Simulation summary

a single O adatom on bare TiC(100); r2SCAN+rVV10; distance to the nearest C atom (at the easiest hop's saddle) 1.80 Å; height above the clean surface's outermost atom (at the easiest hop's saddle) 1.00 Å; Bader charge (at the easiest hop's saddle) -0.86 e; magnitude of its Hirshfeld spin moment (at the easiest hop's saddle) 0.00 μB
Au single adatom on graphene, 1.5% biaxial stretch; r2SCAN+rVV10; distance to the nearest C atom (at the easiest hop's saddle) 2.47 Å; height above the clean surface's outermost atom (at the easiest hop's saddle) 2.44 Å; Bader charge (at the easiest hop's saddle) -0.06 e; magnitude of its Hirshfeld spin moment (at the easiest hop's saddle) 0.80 μB